DFT results

crystal; case; method; remark; result
4H-silicon carbide; Agᵢ center, 4H polytype, charge 0, spin 1/2, about Cs symmetry, nucleus: C with 4 Si at 1.88 to 1.90 Å, 2.88 Å from the atom with the most spin, mean of 2 alike; HSE06 hybrid DFT; this charge is never the stable one; "A(¹³C) principal value (smallest in magnitude) 12.5 MHz; intermediate-magnitude principal value of the ¹³C hyperfine tensor 12.9 MHz; largest-magnitude principal component of the carbon-13 HFC tensor 21.8 MHz; core spin-polarisation contribution to the ¹³C Fermi contact term -2.29 MHz"
Cu diffusion in bulk Rh; -; DFT (PBEsol); the same calculation in r2SCAN missed its lab check; "energy penalty for substitutional occupancy by Cu relative to its most stable state there 0.00 eV; ΔE(Cu_Rh–V_Rh) vs. the lowest-energy Cu configuration there 2.02 eV"
the reaction CHCHCCHCHC* → CHCCHCHC* + CH* on Pt(111); -; RPBE//rev-vdW-DF2; -; E_TS − E_IS, with the adsorbed reactant as initial state 1.12 eV
a-In–Ga–Zn–O with cation ratio In:Ga:Zn = 1:3:2; "Ga atom (bonded to 4 O; 3.56 Å from the defect) at an O vacancy with one H 2.1 Å away (charge -1; as H on metal; the missing O was bonded to 1 In, 1 Ga and 1 Zn; the metals nearest to the vacant site are Zn at 1.5 Å, Ga at 1.6 Å, In at 2.4 Å, Ga at 3.1 Å and Zn at 3.3 Å)"; r2SCAN meta-GGA; "not checked against measurements; a learned potential made the glass; the structure isn't a minimum in HSE06; metals trap two of the electrons, and in HSE06 such forms are almost never as stable as charge +1; without the cell's charged background, about 0.2 eV higher per unit of positive charge; with the core hole its sign may differ"; "initial-state contribution to the Ga 1s binding energy shift from the average over Ga atoms in the defect-free film 0.17 eV; Ga 1s binding energy shift in the initial-state approximation, relative to the same atom without the defect 0.04 eV"